Computed values

Q: What does rev-vdW-DF2 give for SiBr2N(CH3)2* dissociation into SiBrN(CH3)2* and Br* on the Si-terminated C49-TiSi2(021) surface (a < c < b)?
A: The Si–Br distance in the transition state, breaking bond is 2.44 angstrom, the transition-state imaginary-mode wavenumber with immobile slab atoms, sign dropped is 26 1/cm, the net Bader charge of the adsorbate at the transition state is -0.66 e and the ΔZPE‡ (forward) is -0.01 eV.

Task: estimate the rev-vdW-DF2 result for the elementary step SiHBr2* → SiHBr* + Br* on Si-terminated MoSi2(10-11) (hexagonal phase) (remark: the surface itself rearranges; the path may not begin at the reactant's pose).
Answer: Si–Br distance in the transition state, breaking bond 2.67 angstrom and ΔZPE‡ (forward) -0.02 eV